Calculated properties

SiI3 adsorbed on Cu(111)
functional: r2SCAN+rVV10//rev-vdW-DF2
remark: the same calculation in rev-vdW-DF2 missed its lab check; some starts fell apart, so it may be short-lived
formation energy referenced to gas-phase HI, SiH<sub>4</sub> and H<sub>2</sub>: -4.09 eV

(CH<sub>3</sub>)<sub>3</sub>CN adsorbed on the Mo(110) surface
functional: rev-vdW-DF2
remark: this method missed its lab check
formation energy referenced to gas-phase CH<sub>4</sub>, NH<sub>3</sub> and H<sub>2</sub>: 0.67 eV

substitutional N at the O site in a-InGaZnO with In:Ga:Zn = 1:2:1, mean over sites, E<sub>F</sub> = E<sub>c</sub>, versus ½N<sub>2</sub> and ½O<sub>2</sub>
functional: HISS
remark: a learned potential made the glass; not checked against measurements, and a related check on crystals missed; a single hole may be bound too weakly
charged-state formation energy (q = 0): 4.69 eV

substitutional nitrogen impurity (N_O) in an amorphous oxide of In and Zn in the atomic ratio 5:1, O site, pre-defect bonds to In of 2.06/2.13/2.24 Å, E<sub>F</sub> = E<sub>C</sub>, vs. ½N<sub>2</sub> and ½O<sub>2</sub>
functional: r2SCAN meta-GGA
remark: a learned potential made the glass; not checked against measurements, and a related check on crystals missed; one site in one model; in a larger cell the conduction band may take its electrons
charged-state formation energy (q = -1): 4.76 eV